transition-state theory on r²SCAN+rVV10 (no better than guessing on published processes) predicts that the initial uptake of bis(ethylbenzene)molybdenum after the inhibitor bis(dimethylamino)dimethylsilane (100 Pa; a full layer wherever it stays) on bare Mo(110) versus amorphous Si$_3$N$_4$ with surface densities of 4.3 nm⁻² NH$_2$ and 4.3 nm⁻² NH (precursor at 10 Pa) (remark: this method missed its lab check on sticking probabilities; first steps on ideal surfaces, not a film's selectivity; one patch of a glass that a learned potential made; the slab has a lower form; this approach missed its lab check on selectivity; uptake on Mo(110) may be too high; uptake on Si3N4 is rough) has a log10 of the uptake rate on Mo(110) over that on Si3N4 (150 °C) of 8.0, a log10 of the uptake rate on Mo(110) over that on Si3N4 (250 °C) of 6.7 and a log10 of the uptake rate on Mo(110) over that on Si3N4 (350 °C) of 5.7.